Calculated properties

Q: What does GFN1-xTB (tight binding) give for rhombohedral Al₂AsP [R3m] (1/1 superlattice)?
A: The bulk elastic modulus is 69 GPa.

Q: What does PET-OMat-S (machine-learned potential) give for orthorhombic TaNbGa₆ [Cmme] (2/2 superlattice)?
A: The bulk elastic modulus is 124 GPa.

Q: What does MACE-MPA-0 (machine-learned potential) give for orthorhombic La₂Te₂BrCl [Pmc2₁] (1/1 superlattice)?
A: The bulk elastic modulus is 56 GPa.

Q: What does PET-OMat-S (machine-learned potential) give for monoclinic Co₂AuZn [C2/m]?
A: The bulk elastic modulus is 144 GPa.

Task: estimate the MACE-MPA-0 (machine-learned potential) result for monoclinic YTaSiGe [Pc] (2/2 superlattice).
Answer: bulk elastic modulus 135 GPa

Q: What does DFT-PBEsol give for trigonal Rb₂Au₆P₂IBr [P3m1] (1/1 superlattice)?
A: The bulk elastic modulus is 14 GPa.

Task: estimate the PET-OMat-S+D3(BJ) (machine-learned potential) result for trigonal In₂Al₂SSe₃ [P3m1].
Answer: bulk elastic modulus 33 GPa

Q: What does DFT-PBEsol give for tetragonal Sc₂TaNbRu₄ [P4/mmm] (1/1 superlattice)?
A: The bulk elastic modulus is 219 GPa.

Task: estimate the PET-MAD-S 1.6 (machine-learned potential) result for Pd2Cu2InSnBi2 [P3m1] (1 + 1 superlattice).
Answer: bulk elastic modulus 86 GPa

Q: What does SevenNet-l3i5 (machine-learned potential) give for orthorhombic In₃PAs₂ [Imm2]?
A: The bulk elastic modulus is 50 GPa.

Q: What does PBE+D3(BJ) give for WSeS [P-6m2] (2 + 2 superlattice)?
A: The bulk elastic modulus is 62 GPa.

Q: What does MACE-MPA-0 (machine-learned potential) give for tetragonal NiVPt [P4/mmm] (2/2 superlattice)?
A: The bulk elastic modulus is 148 GPa.

Q: What does DFT-PBEsol give for trigonal AlInGa₂Sb₄ [P3m1] (1/1 superlattice)?
A: The bulk elastic modulus is 49 GPa.

Task: estimate the PET-OMAD-S (machine-learned potential) result for CuAu-ordered Ga₂SbAs (1/1 superlattice).
Answer: bulk elastic modulus 54 GPa

Task: estimate the PBE+D3(BJ) result for rhombohedral MoTeSe [R3m].
Answer: bulk elastic modulus 53 GPa

Q: What does PET-MAD-S 1.6 (machine-learned potential) give for orthorhombic ZrTiGe₂ [Amm2]?
A: The bulk elastic modulus is 109 GPa.

Task: estimate the SevenNet-0 (machine-learned potential) result for tetragonal CrFe [P4/mmm] (3/3 superlattice).
Answer: bulk elastic modulus 272 GPa

Task: estimate the PET-OMat-S (machine-learned potential) result for TaNbC2 [Pmma].
Answer: bulk elastic modulus 286 GPa

Q: What does MACE-MPA-0 (machine-learned potential) give for monoclinic TiTaMo₂ [C2/m]?
A: The bulk elastic modulus is 214 GPa.

Task: estimate the PET-OMAD-S (machine-learned potential) result for Al2SbAs [P-4m2] (1 + 1 superlattice).
Answer: bulk elastic modulus 58 GPa

Task: estimate the PET-OMat-S (machine-learned potential) result for orthorhombic BaSrPt₂Al₂ [Pmm2] (1/1 superlattice).
Answer: bulk elastic modulus 51 GPa

Q: What does PET-OMat-S (machine-learned potential) give for cubic FeW [Pm-3m] (1/1 superlattice)?
A: The bulk elastic modulus is 235 GPa.

Q: What does MACE-MPA-0 (machine-learned potential) give for monoclinic HfZr₂MoC₂N₂ [Cm] (1/1 superlattice)?
A: The bulk elastic modulus is 202 GPa.

Task: estimate the PET-OMat-S (machine-learned potential) result for CoPtGeSi [P4mm].
Answer: bulk elastic modulus 173 GPa